First-principles data

| crystal | symmetry | case | method | remark | result |
|---|---|---|---|---|---|
| ordered Hf0.5Zr0.5O2 | Pc, no. 7 | Ga incorporated on the Hf sublattice adjacent to Mg incorporated on the Hf sublattice, ordered alloy phase | PBE0 | the host may rearrange around Ga_Hf–Mg_Hf(0); the host may rearrange around Ga_Hf–Mg_Hf(-1) | (0/−) thermodynamic transition level above the valence band edge 1.64 eV |
| KSbF6 | Ia-3 | F vacancy | DD-RSH-CAM | By its imaginary polar vibration the perfect crystal would distort at 0 K, and these numbers are for the undistorted form | (+/0) thermodynamic transition level above the valence band edge 8.72 eV; (+/0) thermodynamic transition level below the conduction band edge 4.33 eV; (0/−) thermodynamic transition level above the valence band edge 9.66 eV; (0/−) thermodynamic transition level below the conduction band edge 3.40 eV |
| MgPdPt2O6 | Cmmm, no. 65 | N incorporated on the O sublattice, lattice site 8p, (x, y, z) = (0.21, 0.37, 0) | r2SCAN with HSE06 band edges | - | (+/0) thermodynamic transition level above the valence band edge 0.16 eV; (+/0) thermodynamic transition level below the conduction band edge 2.01 eV; (0/−) thermodynamic transition level above the valence band edge 1.18 eV; (0/−) thermodynamic transition level below the conduction band edge 0.98 eV |
| Ag2CdSiSe2S2 | C2 | Cd vacancy | DD-RSH-CAM | further charges may be stable | (2+/0) thermodynamic transition level above the valence band edge 0.22 eV; (2+/0) thermodynamic transition level below the conduction band edge 1.93 eV; (0/2−) thermodynamic transition level above the valence band edge 0.82 eV; (0/2−) thermodynamic transition level below the conduction band edge 1.34 eV |
| ScInF4 | C2/c, no. 15 | vacancy on the F sublattice, Wyckoff position 8f (0.11, 0.1, 0.94) | r2SCAN with HSE06 band edges | further charges may be stable | (+/0) thermodynamic transition level above the valence band edge 2.01 eV; (+/0) thermodynamic transition level below the conduction band edge 1.66 eV; (0/−) thermodynamic transition level above the valence band edge 2.50 eV; (0/−) thermodynamic transition level below the conduction band edge 1.17 eV |
| Na3NdSc2Te6 | C2/m, no. 12 | vacancy on the Na sublattice, 2a site at (0, 0, 0) | hybrid DFT (HSE06) | 4f levels left out | (0/−) thermodynamic transition level above the valence band edge 0.02 eV; (0/−) thermodynamic transition level below the conduction band edge 1.49 eV |
| 2H-AgCoO2 | P63/mmc | N on O's site | hybrid DFT (HSE06) | - | (0/−) thermodynamic transition level above the valence band edge 1.06 eV; (0/−) thermodynamic transition level below the conduction band edge 1.70 eV |
| YBi(PO4)2 | I-4m2, no. 119 | O self-interstitial | r2SCAN with HSE06 band edges | - | (+/0) thermodynamic transition level above the valence band edge 0.85 eV; (+/0) thermodynamic transition level below the conduction band edge 5.39 eV; (0/2−) thermodynamic transition level above the valence band edge 2.69 eV; (0/2−) thermodynamic transition level below the conduction band edge 3.55 eV |
| InAl3P4 | P-43m | Al vacancy | r2SCAN with HSE06 band edges | - | (3+/+) thermodynamic transition level above the valence band edge 0.58 eV; (3+/+) thermodynamic transition level below the conduction band edge 1.83 eV; (+/−) thermodynamic transition level above the valence band edge 1.23 eV; (+/−) thermodynamic transition level below the conduction band edge 1.18 eV; (−/2−) thermodynamic transition level above the valence band edge 1.35 eV; (−/2−) thermodynamic transition level below the conduction band edge 1.06 eV |
| GaN | - | Si incorporated on the Ga sublattice adjacent to a vacancy on the N sublattice | DFT (r2SCAN) | - | (2+/+) thermodynamic transition level above the valence band edge 1.67 eV; (+/0) thermodynamic transition level above the valence band edge 2.24 eV |
| Ca3SiO | Imma | Cl on O's site | r2SCAN with HSE06 band edges | - | (+/0) thermodynamic transition level above the valence band edge 0.59 eV; (+/0) thermodynamic transition level below the conduction band edge 0.00 eV |
| BaCaMgSbP | Cmc21, no. 36 | Li incorporated on the Mg sublattice | r2SCAN+rVV10 with HSE06 band edges | - | (0/−) thermodynamic transition level above the valence band edge 0.04 eV; (0/−) thermodynamic transition level below the conduction band edge 1.26 eV |
| BiAl2Se4 | P4/nnc, no. 126 | Br incorporated on the Se sublattice | DD-RSH-CAM | - | (+/−) thermodynamic transition level above the valence band edge 2.47 eV; (+/−) thermodynamic transition level below the conduction band edge 0.83 eV |
| Ga3AlN4 | Cm | O on N's site, site 2a at 0.44 0 0.77 | hybrid DFT (HSE06) | further charges may be stable | (+/0) thermodynamic transition level above the valence band edge 3.69 eV; (+/0) thermodynamic transition level below the conduction band edge 0.04 eV |
| ZnTe | - | N incorporated on the Te sublattice adjacent to a H interstitial defect | DFT (r2SCAN) | the host may rearrange around N_Te–H_i(-2) | (0/2−) thermodynamic transition level above the valence band edge 1.64 eV |
| theta-Al2O3 | C2/m | Mg on Al's site next to N on O's site | PBE0 | Mg_Al–N_O(+3) has rearranged away from the named sites; the host may rearrange around Mg_Al–N_O(+3) | (3+/2+) thermodynamic transition level above the valence band edge 0.77 eV |